Co_3 cluster supported on a WS$_2$ monolayer, most stable three-dimensional or standing geometry by r2SCAN+rVV10 => shortest Co-Co distance in the cluster 2.27 Å, nearest-neighbor distance to a surface S atom 2.07 Å, q$_B$(cluster) 0.77 e, net Hirshfeld spin moment of the cluster 5.0 μB, adhesion energy relative to the free cluster frozen in its supported geometry (positive = bound) 3.35 eV
2-atom Co cluster on Ru(0001), with a full layer of H in fcc hollows, lowest-energy configuration found, surface reaction allowed by r2SCAN+rVV10 (remark: it reacts with the surface, and a lower structure may well be missing) => shortest Co-Co distance in the cluster 2.37 Å, nearest-neighbor distance to a surface H atom 1.67 Å, q$_B$(cluster) 1.02 e, net Hirshfeld spin moment of the cluster 3.8 μB, adhesion energy relative to the free cluster frozen in its supported geometry (positive = bound) 5.72 eV
Co_4 on clean Si(100)-p(2×2) with buckled dimers, most stable three-dimensional or standing geometry by r2SCAN+rVV10 (remark: may include a change of the surface itself; an atom lies within the surface) => shortest Co-Co distance in the cluster 2.34 Å, nearest-neighbor distance to a surface Si atom 2.23 Å, net Hirshfeld spin moment of the cluster 6.7 μB, adhesion energy relative to the free cluster frozen in its supported geometry (positive = bound) 9.27 eV
6-atom Co cluster on TiN(111) capped by 1 ML F occupying the N sites of the following layer, most stable three-dimensional or standing geometry by r2SCAN+rVV10 (remark: an idealized termination) => shortest Co-Co distance in the cluster 2.26 Å, nearest-neighbor distance to a surface F atom 2.20 Å, q$_B$(cluster) 0.58 e, net Hirshfeld spin moment of the cluster 14.3 μB, adhesion energy relative to the free cluster frozen in its supported geometry (positive = bound) 0.92 eV
Co_2 cluster supported on a WSe$_2$ monolayer, most stable three-dimensional or standing geometry by r2SCAN+rVV10 => shortest Co-Co distance in the cluster 2.18 Å, nearest-neighbor distance to a surface Se atom 2.31 Å, q$_B$(cluster) 0.24 e, net Hirshfeld spin moment of the cluster 4.0 μB, adhesion energy relative to the free cluster frozen in its supported geometry (positive = bound) 1.93 eV
cluster of 3 Co atoms on Pt(111), most stable flat-lying geometry by r2SCAN+rVV10 (remark: includes a change of the slab's own moment) => shortest Co-Co distance in the cluster 2.50 Å, nearest-neighbor distance to a surface Pt atom 2.46 Å, q$_B$(cluster) 1.36 e, net Hirshfeld spin moment of the cluster 6.9 μB, adhesion energy relative to the free cluster frozen in its supported geometry (positive = bound) 8.91 eV
cluster of 2 Co atoms on Ti(0001), most stable flat-lying geometry by PBEsol (remark: includes a change of the slab's own moment; the program warned about an electronic state; the slab's magnetism may be an artefact; its magnetic state differs between methods) => shortest Co-Co distance in the cluster 2.57 Å, nearest-neighbor distance to a surface Ti atom 2.17 Å, net Hirshfeld spin moment of the cluster 0.0 μB, adhesion energy relative to the free cluster frozen in its supported geometry (positive = bound) 9.58 eV
a 3-atom Co cluster on Ta(110), lowest flat-lying form by r2SCAN+rVV10 => shortest Co-Co distance in the cluster 2.51 Å, nearest-neighbor distance to a surface Ta atom 2.45 Å, q$_B$(cluster) -1.40 e, net Hirshfeld spin moment of the cluster 5.0 μB, adhesion energy relative to the free cluster frozen in its supported geometry (positive = bound) 10.60 eV
Co_4/θ-TaN(0001) with 1 ML NH occupying the next N sites, most stable flat-lying geometry by PBEsol (remark: a lower flat form between the capping groups may have been missed; its magnetic state differs between methods; an idealized termination) => shortest Co-Co distance in the cluster 2.12 Å, nearest-neighbor distance to a surface H atom 2.30 Å, q$_B$(cluster) -0.08 e, net Hirshfeld spin moment of the cluster 9.2 μB, adhesion energy relative to the free cluster frozen in its supported geometry (positive = bound) 0.74 eV
adsorbed cobalt cluster of 2 atoms on clean RuO$_2$(110), most stable three-dimensional or standing geometry by PBEsol (remark: the slab's magnetism may be an artefact) => shortest Co-Co distance in the cluster 2.05 Å, nearest-neighbor distance to a surface O atom 1.81 Å, q$_B$(cluster) 0.77 e, net Hirshfeld spin moment of the cluster 4.1 μB, adhesion energy relative to the free cluster frozen in its supported geometry (positive = bound) 3.49 eV
a 2-atom Co cluster on α-cristobalite SiO2(101) with 4.9 Si-CH3 per nm², lowest flat-lying form by r2SCAN+rVV10 => shortest Co-Co distance in the cluster 2.22 Å, nearest-neighbor distance to a surface H atom 1.84 Å, q$_B$(cluster) 0.19 e, net Hirshfeld spin moment of the cluster 4.0 μB, adhesion energy relative to the free cluster frozen in its supported geometry (positive = bound) 0.83 eV
3-atom Co cluster on the bare m-HfO$_2$($\bar{1}$11) surface, most stable flat-lying geometry by r2SCAN+rVV10 => shortest Co-Co distance in the cluster 2.27 Å, nearest-neighbor distance to a surface O atom 1.98 Å, q$_B$(cluster) 0.39 e, net Hirshfeld spin moment of the cluster 5.4 μB, adhesion energy relative to the free cluster frozen in its supported geometry (positive = bound) 4.62 eV
Co_5/β-Mo$_2$N(001) (bare surface), most stable three-dimensional or standing geometry by PBEsol => shortest Co-Co distance in the cluster 2.16 Å, nearest-neighbor distance to a surface N atom 1.80 Å, q$_B$(cluster) -0.32 e, net Hirshfeld spin moment of the cluster 6.8 μB, adhesion energy relative to the free cluster frozen in its supported geometry (positive = bound) 10.98 eV
Co_3 cluster supported on a MoSe$_2$ monolayer, most stable flat-lying geometry by r2SCAN+rVV10 (remark: the flat form isn't level) => shortest Co-Co distance in the cluster 2.34 Å, nearest-neighbor distance to a surface Se atom 2.24 Å, q$_B$(cluster) 0.77 e, net Hirshfeld spin moment of the cluster 5.2 μB, adhesion energy relative to the free cluster frozen in its supported geometry (positive = bound) 3.48 eV
adsorbed cobalt cluster of 5 atoms on clean NiAl(110), most stable three-dimensional or standing geometry by r2SCAN+rVV10 => shortest Co-Co distance in the cluster 2.25 Å, nearest-neighbor distance to a surface Al atom 2.37 Å, q$_B$(cluster) -1.04 e, net Hirshfeld spin moment of the cluster 9.8 μB, adhesion energy relative to the free cluster frozen in its supported geometry (positive = bound) 8.87 eV
adsorbed cobalt cluster of 2 atoms on clean TaC(100), most stable flat-lying geometry by r2SCAN+rVV10 (remark: its magnetic state differs between methods) => shortest Co-Co distance in the cluster 2.28 Å, nearest-neighbor distance to a surface C atom 1.82 Å, q$_B$(cluster) -0.08 e, net Hirshfeld spin moment of the cluster 3.6 μB, adhesion energy relative to the free cluster frozen in its supported geometry (positive = bound) 5.24 eV
adsorbed Co cluster of size n = 5 on Co(0001), most stable flat-lying geometry by RPBE => shortest Co-Co distance in the cluster 2.42 Å, nearest-neighbor distance to a surface Co atom 2.34 Å, q$_B$(cluster) 0.11 e, net Hirshfeld spin moment of the cluster 10.1 μB, adhesion energy relative to the free cluster frozen in its supported geometry (positive = bound) 9.53 eV
Co_4/β-Si$_3$N$_4$(0001) (bare surface), most stable three-dimensional or standing geometry by r2SCAN+rVV10 (remark: an atom lies within the surface; the surface is metastable, as it has a lower form) => shortest Co-Co distance in the cluster 2.34 Å, nearest-neighbor distance to a surface N atom 1.90 Å, q$_B$(cluster) 1.89 e, net Hirshfeld spin moment of the cluster 9.1 μB, adhesion energy relative to the free cluster frozen in its supported geometry (positive = bound) 11.12 eV
a 6-atom Co cluster on monolayer 1T-PtSe2, lowest flat-lying form by r2SCAN+rVV10 (remark: the flat form isn't level) => shortest Co-Co distance in the cluster 2.26 Å, nearest-neighbor distance to a surface Se atom 2.37 Å, q$_B$(cluster) 1.57 e, net Hirshfeld spin moment of the cluster 12.7 μB, adhesion energy relative to the free cluster frozen in its supported geometry (positive = bound) 5.81 eV
Co2 supported on 4H-SiC(0001) with one H bonded to every surface Si atom, lowest-energy configuration found, surface reaction allowed by r2SCAN+rVV10 (remark: it reacts with the surface, and a lower structure may well be missing) => shortest Co-Co distance in the cluster 2.36 Å, nearest-neighbor distance to a surface H atom 1.65 Å, q$_B$(cluster) 0.30 e, net Hirshfeld spin moment of the cluster 2.2 μB, adhesion energy relative to the free cluster frozen in its supported geometry (positive = bound) 3.56 eV